intermetallic NbVCrAl (Ama2, #40) by r²SCAN => formation energy from the elements -0.03 eV/atom
titanium thallium indium nitride (Ti6TlInN2) (P4/mmm, #123), superlattice with a 1 + 1 repeat by PET-OMat-S (machine-learned potential) => formation energy from the elements -0.84 eV/atom